Computed values

Compound  Case  Functional  Remark  Isotropic ⁹¹Zr HFCC [MHz]
monoclinic zirconium dioxide  complex of a fluorine-for-oxygen substitution and a calcium-for-zirconium substitution (F_O–Ca_Zr), charge 0, spin 1/2, on the O site with 3 Zr at a mean 2.09 Å, about C1 symmetry, nucleus: Zr with 7 O at 2.05 to 2.30 Å, 4.03 Å from the atom with the most spin  PBEsol on HSE06 geometries  this charge is never the stable one; the isotropic part is numerically unsure by about 3 MHz; the isotropic part lacks core polarization  -5.39